Formula; Case; Theory; Remark; Energy barrier for the surface reaction from the adsorbed initial state [eV]
breakdown of Ir(CH₂CHCH₂)(CO)₃* into Ir(CO)₃* and CH₂CHCH₂* on an Ir(211) surface carrying a preadsorbed O layer of 7.7 atoms per nm²; in-plane cell area 1.82 nm²; r2SCAN+rVV10//rev-vdW-DF2; "the same calculation in rev-vdW-DF2 missed its lab check on clean surfaces' barriers; an adsorbed state may be short-lived; it may split as it lands; the barrier may be too high, as the path starts above the reactants' lowest state; a lower path may have been missed"; 0.84
the reaction H2* → 2 H* on Mo(321) precovered with 3.0 (CH3)3CN per nm²; 1.67 nm² cell; RPBE//rev-vdW-DF2; "the layer rearranges into a higher form than its reference, and a lower one may exist; an adsorbed state may be short-lived; it may split as it lands; the layer has a lower arrangement that the search missed; the search may have missed a lower arrangement of the layer; the reactant is unbound in this method, so this means little"; 0.01